Computed values

With HSE06 hybrid DFT, we obtain for a W interstitial defect in 4H-SiC (in its lowest form at each charge) (remark: not checked against measurements) a P_min (q = +1, EF at VBM), lowest principal value of the elastic dipole tensor Pij (P > 0 for expansion) of 9.8 eV, an elastic dipole P_mid (intermediate eigenvalue, positive for outward expansion of the crystal), charge +1, EF = VBM of 27.8 eV and a highest elastic dipole principal value for the defect with charge +1, Fermi level at the top of the valence band (expansion positive) of 27.8 eV.
Calculations on an O atom (bonded to 1 In, 1 Ga and 1 Zn; 3.23 Å from the defect) at an O vacancy (charge +2; the missing O was bonded to 3 In; nearest metals In at 2.1 Å, In at 2.2 Å, In at 2.2 Å, Zn at 3.0 Å and In at 3.2 Å) in amorphous InGaZnO4 (a-InGaZnO4) with r2SCAN meta-GGA (remark: such values missed their lab check; a learned potential made the glass) yield a C_Q(¹⁷O) of 5.05 MHz and an EFG asymmetry parameter η of 0.15.
Calculations on an isolated Al2O3(100) slab of 6 cation layers built from the θ phase (C2/m) (indexed on a 11.8 × 2.9 × 5.6 Å cell, 2×1 cell, with 5 H2O taken up on each face per 33 Å² cell) with r²SCAN+rVV10 (remark: not checked against measurements; some molecules are loosely bound and turn easily; sensitive to the arrangement of H; the k-mesh can miss a band edge) yield a depth of the bulk conduction band minimum below the higher of the two surface vacuum levels of -0.79 eV and a bulk-based EA of the surface with the lower E_vac of -0.82 eV.
Calculations on Zn substitutional at the Ga site of freestanding single-layer GaS with HSE06 hybrid DFT (remark: a lower bound, as the guest's own compounds aren't counted; not checked against measurements) yield a defect formation energy in the neutral charge state, Ga-rich limit, hcp Zn reference of 1.03 eV and a defect formation energy in the neutral charge state, S-rich limit, hcp Zn reference of -0.52 eV.
Calculations on the etch step ClF3(g) → ClF2 (on 1 O) + F (on 1 Ti) (ClF3 breaking its Cl-F bond) on TiO2(101) (anatase, clean surface) (1.16 nm² cell) with r²SCAN+rVV10 (remark: charges from the smooth valence density) yield a net Bader charge on the atoms originating from the gas, with the products adsorbed of -0.25 e.
Calculations on the gas-phase EI fragmentation ZrCl2 + e⁻ → [ZrCl]⁺ + Cl + 2e⁻ with B2GP-PLYP-D3(BJ)//ωB97X-D3(BJ) (remark: not checked against measurements) yield a reaction threshold energy from thermochemistry at 0 K of 11.90 eV.
With r²SCAN ΔSCF on r²SCAN+rVV10 geometries, we obtain for a C atom (in C2H6In; bonded to 3 H and In; one of 2 alike) of reacted InMe3 (split into C2H6In (on O) and CH3 (on Zn)) on hydroxylated w-ZnO(0001) with a bridging OH coverage of 5.6 nm⁻² (coverage 0.92 per nm²) (remark: its lab check passed, but had no case like this; the slab has an unscreened polarization field; the slab's own field lowers the top's lines by roughly 0.2 eV against the substrate's; other products may be lower) a C 1s BE (vs. E_vac of the adsorbate-free surface, one-point calibration to experiment) of 286.87 eV.
With rev-vdW-DF2, we obtain for Al(CH3)Br* decomposition to AlBr* + CH3* on an Al-terminated γ-TiAl(110) slab (remark: this method puts whole depositions too far uphill) a ΔE_rxn (species adsorbed separately) of 0.38 eV.
With r2SCAN meta-GGA, we obtain for β-Ga2O3 (C2/m) with substitutional Cl_O at a concentration of 1.6×10²¹ cm⁻³ (2.78% of O sites) (periodic array of neutral dopants, site beside 3 Ga (1 of them tetrahedral), at the undoped r2SCAN lattice, site symmetry m) (remark: not checked against measurements) a SOC correction to EF − EC in a rigid-band model of the pristine host at equal electron density of 0.000 eV.
Calculations on the sublimation 1/2 Al2(StBu)6(s) → AlC12H27S3(g) (molecular crystal, space group P-1, 1 formula unit per primitive cell, an ordered model of a disordered crystal) with rev-vdW-DF2 (remark: this method missed its lab check on differences between like compounds; this functional's sublimation energies depend on the pseudopotentials) yield an electronic energy change on sublimation (no vibrational terms) of 172.6 kJ/mol and a Δ_subH at 298 K (approximated by static Δ_subE − 2RT) of 167.6 kJ/mol.
With PBEsol ΔSCF on r²SCAN+rVV10 geometries, we obtain for a Si atom (bonded to 2 Cl, and to 2 Ni of the surface) of intact adsorbed SiCl2 on bare NiAl(110) (coverage 1.08 per nm²) (remark: its lab check passed, but had no case like this) a Si 2p3/2 core-level binding energy relative to EF (calibrated against one experimental peak) of 100.59 eV.
Calculations on cleavage of the SiF(OH)–F bond in gas-phase SiF2(OH) with r²SCAN-D4//ωB97X-D3(BJ) (remark: not checked against measurements) yield a BDE(0 K) of 4.79 eV.
With PBEsol ΔSCF on r²SCAN+rVV10 geometries, we obtain for a Mo atom (bonded to 5 Cl, and to Al of the surface) of intact adsorbed MoCl5 on clean (110)-oriented RuAl surface (coverage 1.00 per nm²) (remark: its lab check passed, but had no case like this; its calibration, in a metal, may not carry over; at best metastable, as a reacted form is lower; about the mean of a spin-split line; less sure for a transition metal in a compound) a Mo 3d5/2 core-level binding energy relative to EF (calibrated against one experimental peak) of 228.57 eV.
Calculations on gaseous HfCl2(NH2)2 (name: diamidodichlorohafnium) with ωB97M-V without VV10//ωB97X-D3(BJ) yield a dipole moment of 3.08 D.
With PBE0-D3(BJ)//ωB97X-D3(BJ), we obtain for gaseous CH2OMe (name: methoxymethyl radical) an IE_ad of 7.10 eV.
With rev-vdW-DF2, we obtain for Co(CH3NC(CH2)NCH3)(Me-amd) adsorbed on Si-terminated CoSi2(111) (Me-amd: N,N'-dimethylacetamidinate) (remark: this method missed its lab check) an energy of formation from Co(s), CH4(g), NH3(g) and H2(g) of 6.61 eV.